Simulation summary

| formula | space group | theory | remark | result |
|---|---|---|---|---|
| Ca$_2$Pt$_3$AgGa$_4$ | P-4m2 | DFT (r2SCAN) | - | shear elastic modulus 18.4 GPa; modulus of elasticity 52.0 GPa; Poisson's ratio 0.41; mass per unit volume 9.13 g/cm³; K 97.2 GPa; universal anisotropy index A^U 1.5 |
| PdC$_{10}$N$_2$H$_8$Br$_2$Cl$_2$ | P-1 | r²SCAN+rVV10 | - | B/G 2.20; longitudinal speed of sound 3.01 km/s; transverse acoustic velocity 1.60 km/s; average sound velocity 1.79 km/s; Debye temperature θ$_D$ 223 K; minimum lattice thermal conductivity 0.61 W/m·K |
| SrInGe | Pnma | DFT (r2SCAN) | - | Drude plasma energy ħΩ_p 3.07 eV; RMS Fermi velocity 6.05 ×10⁵ m/s; product of resistivity and mean free path 34.9 ×10⁻¹⁶ Ω m²; lowest plasma frequency ω$_p$ 1.90 eV; plasma frequency along the direction where it is highest 4.03 eV; ρ$_{0λ}$ along the best axis 23.3 ×10⁻¹⁶ Ω m² |
| SrCa$_3$Rh$_8$ | R3m | DFT (r2SCAN) | - | minimum Rh–Rh interatomic distance 2.65 Å; minimum Ca–Rh interatomic distance 3.08 Å; minimum Sr–Rh interatomic distance 3.13 Å |
| Ba2ReO5 | Pnma | hybrid DFT (HSE06) | - | calculated direct band gap 1.40 eV |
| NiZn$_2$ | P4/mmm | DFT (r2SCAN) | - | energy width ΔE of the hyperbolic window 0.00 eV; interband ε$_2$ averaged over 800–2500 nm 6.5 |
| Ca$_2$Ga$_2$O$_5$ | Ima2 | hybrid DFT (HSE06) | - | calculated direct band gap 4.02 eV; calculated E$_g$^SOC 4.02 eV |
| DyTm2N3 | P-3m1 | r²SCAN shifted to the HSE06 gap | 4f levels left out | calculated absorption onset relative to the band gap 0.51 eV; direct absorption onset at α = 10 μm⁻¹ 1.53 eV; α$_{direct}$ at λ = 589 nm 20 per μm; ideal PCE at 0.5 μm absorber thickness (direct transitions only) 18.1 % |
| K$_3$CePa$_3$Se$_8$ | R-3m | r²SCAN+rVV10 | - | electric field gradient (EFG) V$_{zz}$ at potassium nuclei -1.10 ×10²¹ V/m²; η$_Q$(K) 0.44; absolute value of the nuclear quadrupole coupling constant of potassium 1.61 MHz; highest K NQR frequency 0.829 MHz |
| Sr$_2$MgPt$_4$Sn$_3$ | P-4m2 | DFT (r2SCAN) | - | lightness (L*) 79; a* value -7; CIELAB b* 11; CIELAB chroma C* 13 |
| C$_5$H$_5$N$_9$ | P-1 | r²SCAN+rVV10 | - | heat of formation 0.20 eV per atom |
| CsNa4Cu3F12 | Im-3 | DFT (r2SCAN) | - | calculated E$_{gap}$ 0.00 eV |
| SrCa$_2$Sn | Cmcm | DFT (r2SCAN) | - | average partial charge on strontium by Bader partitioning 1.18 e; average partial charge on tin by Bader partitioning -2.77 e |
| WMoTe$_4$ | Cm | r²SCAN+rVV10 | - | elastic modulus c$_{44}$ 48.8 GPa; elastic modulus c$_{55}$ 11.8 GPa; elastic modulus c$_{66}$ 19.4 GPa; elastic modulus c$_{15}$ 0.6 GPa; elastic modulus c$_{25}$ -1.9 GPa; elastic modulus c$_{35}$ -29.6 GPa |
| NiCoTeO6 | P42nm | r²SCAN+U | - | mean Ni Bader volume 7.9 Å^3; mean Co Bader volume 7.0 Å^3; mean Te Bader volume 8.8 Å^3; mean O Bader volume 11.1 Å^3 |
| Ca3OsO6 | P21/c | DFT (r2SCAN) | - | average partial charge on calcium by Bader partitioning 1.59 e; average partial charge on osmium by Bader partitioning 2.56 e; average partial charge on oxygen by Bader partitioning -1.22 e |
| MgCuAl$_3$ | P2$_1$/m | DFT (r2SCAN) | - | 3d-projected electron count per Cu site in the occupied bands 9.7; centroid of the occupied Cu 3d PDOS (E$_F$ = 0) -4.21 eV; 3p-projected electron count per Al site in the occupied bands 2.4; centroid of the occupied Al 3p PDOS (E$_F$ = 0) -4.19 eV |
| Sr$_2$NiPt$_3$Si$_4$ | P-4m2 | DFT (r2SCAN) | - | g(E$_F$) 0.46 per eV per atom |
| Ti3W2O12 | Pbcn | DFT (r2SCAN) | - | 3d-projected electron count per Ti site in the occupied bands 2.0; Ti 3d-band center vs. VBM (occupied states) -2.72 eV; 5d-projected electron count per W site in the occupied bands 2.9; W 5d-band center vs. VBM (occupied states) -4.22 eV; 2p-projected electron count per O site in the occupied bands 4.8; O 2p-band center vs. VBM (occupied states) -2.21 eV |
| Cs₂CeAu₂Se₄ | C2/m | r²SCAN+rVV10 | - | energy above the hull (EAH) 59 meV/atom; cohesive energy per atom 3.88 eV per atom; mass per unit volume 6.94 g/cm³; DFT+SOC formation energy -1.169 eV per atom |
| Si(NH$_3$)$_2$F$_4$ | P2$_1$/c | r²SCAN+rVV10 | - | hydrostatic pressure coefficient of the energy gap 146 meV/GPa; calculated V(dE_g/dV) -1.54 eV; calculated derivative of the smallest direct gap with respect to ln V -1.54 eV; K 10.5 GPa |
| Ir$_4$AlB$_3$ | Pmmm | DFT (r2SCAN) | - | reflectivity for light of wavelength 450 nm 44 %; reflectivity for light of wavelength 550 nm 42 %; reflectivity for light of wavelength 633 nm 42 %; reflectivity for light of wavelength 650 nm 42 % |
| Li2AgP2O7 | C2/c | DFT (r2SCAN) | - | heat of formation -2.10 eV per atom |
| CaZr(PO$_4$)$_2$ | C2/m | r²SCAN + spin-orbit coupling | - | valence-band spin splitting Δ$_v$ 0.00 meV; valence-band spin-splitting constant 0.00 eV Å; conduction-electron spin splitting 0.00 meV; k-linear conduction-band spin-splitting coefficient 0.00 eV Å |